Computed values

When a neutral native calcium interstitial (Caᵢ) in Ca₃La₂ [R3̄m] (35-atom host supercell, Ca-rich regime) is calculated with r2SCAN+rVV10, the E_form is 1.83 eV. We ran r²SCAN on the neutral platinum vacancy (V_Pt) (next to 2 Ir and 10 Pt) in IrPt₇ [Fm3̄m] (32-atom simulation cell) and found that its DOS within ~0.4 eV of EF is 1.376 states/eV per atom. When CaIr₂Zr [P4/mmm] is calculated with r²SCAN, the DOS within ~0.2 eV of EF is 0.301 states/eV per atom and the average Fermi velocity is 7.905 10⁵ m/s. We ran HSE06 on BiNiO₄ (100) [I4₁md] (10.0 Å thin film) and found that its E_vac − E_VBM is 7.74 eV.